Calculated properties

Within r2SCAN+rVV10, AgBa2O (P21/c) is found to have a mean Bader basin volume V_Bader of Ba of 29.6 Å3, a mean Bader basin volume V_Bader of Ag of 42.3 Å3 and a mean Bader basin volume V_Bader of O of 17.8 Å3.

Ni3BaS3 (P63/m) was studied in r2SCAN, where its mean Bader basin volume V_Bader of Ba equals 25.1 Å3, its mean Bader basin volume V_Bader of Ni equals 11.0 Å3 and its mean Bader basin volume V_Bader of S equals 22.7 Å3.

C9H11N3O2S (Cc) was studied in r2SCAN+rVV10, where its mean Bader basin volume V_Bader of C equals 9.2 Å3, its mean Bader basin volume V_Bader of H equals 4.8 Å3, its mean Bader basin volume V_Bader of O equals 15.9 Å3, its mean Bader basin volume V_Bader of N equals 12.4 Å3 and its mean Bader basin volume V_Bader of S equals 31.7 Å3.

SnGa6Ag (P-1) was studied in r2SCAN, where its mean Bader basin volume V_Bader of Ag equals 20.2 Å3, its mean Bader basin volume V_Bader of Ga equals 18.6 Å3 and its mean Bader basin volume V_Bader of Sn equals 24.6 Å3.

WV12Ge3 (Pmmm) was studied in r2SCAN, where its mean Bader basin volume V_Bader of V equals 11.6 Å3, its mean Bader basin volume V_Bader of W equals 21.3 Å3 and its mean Bader basin volume V_Bader of Ge equals 18.4 Å3.

SnZnK2Te4 (I-42m) was studied in r2SCAN+rVV10, where its mean Bader basin volume V_Bader of K equals 21.3 Å3, its mean Bader basin volume V_Bader of Zn equals 16.7 Å3, its mean Bader basin volume V_Bader of Sn equals 23.9 Å3 and its mean Bader basin volume V_Bader of Te equals 44.3 Å3.

Ca2GeN2 (P42/mbc) was studied in r2SCAN, where its mean Bader basin volume V_Bader of Ca equals 12.5 Å3, its mean Bader basin volume V_Bader of Ge equals 18.3 Å3 and its mean Bader basin volume V_Bader of N equals 17.4 Å3.

Within r2SCAN, Mn2SiS4 olivine is found to have a mean Bader basin volume V_Bader of Mn of 11.7 Å3, a mean Bader basin volume V_Bader of Si of 5.8 Å3 and a mean Bader basin volume V_Bader of S of 27.1 Å3.

Within r2SCAN, ZrAsS (Immm) is found to have a mean Bader basin volume V_Bader of Zr of 13.0 Å3, a mean Bader basin volume V_Bader of As of 22.9 Å3 and a mean Bader basin volume V_Bader of S of 22.2 Å3.

NiCo3La2 (R-3m) was studied in r2SCAN, where its mean Bader basin volume V_Bader of La equals 19.8 Å3, its mean Bader basin volume V_Bader of Co equals 15.1 Å3 and its mean Bader basin volume V_Bader of Ni equals 15.7 Å3.

Ca2CuGa7 (P4mm) was studied in r2SCAN, where its mean Bader basin volume V_Bader of Ca equals 14.3 Å3, its mean Bader basin volume V_Bader of Cu equals 18.0 Å3 and its mean Bader basin volume V_Bader of Ga equals 20.3 Å3.

Cr4Mn2Ga3N3 (C2/c) was studied in r2SCAN, where its mean Bader basin volume V_Bader of Cr equals 9.7 Å3, its mean Bader basin volume V_Bader of Mn equals 10.6 Å3, its mean Bader basin volume V_Bader of Ga equals 17.3 Å3 and its mean Bader basin volume V_Bader of N equals 9.9 Å3.

Within r2SCAN, TaTi3C2N2 (R-3m) is found to have a mean Bader basin volume V_Bader of Ti of 7.8 Å3, a mean Bader basin volume V_Bader of Ta of 10.4 Å3, a mean Bader basin volume V_Bader of C of 11.7 Å3 and a mean Bader basin volume V_Bader of N of 11.7 Å3.

Re2ThRb2N6 (C2/m) was studied in r2SCAN, where its mean Bader basin volume V_Bader of Rb equals 26.3 Å3, its mean Bader basin volume V_Bader of Th equals 19.5 Å3, its mean Bader basin volume V_Bader of Re equals 16.3 Å3 and its mean Bader basin volume V_Bader of N equals 19.3 Å3.

Mn4VNb3 (P4/mmm) was studied in r2SCAN, where its mean Bader basin volume V_Bader of Nb equals 15.0 Å3, its mean Bader basin volume V_Bader of V equals 12.1 Å3 and its mean Bader basin volume V_Bader of Mn equals 14.6 Å3.

AgTaZr2 (Pmmm) was studied in r2SCAN, where its mean Bader basin volume V_Bader of Zr equals 16.8 Å3, its mean Bader basin volume V_Bader of Ta equals 24.1 Å3 and its mean Bader basin volume V_Bader of Ag equals 24.0 Å3.